DFT results

Q: What does r2SCAN give for Cs6VF12 (space group R-3, rhombohedral)?
A: The average volume per atom is 28.3 Å3/atom.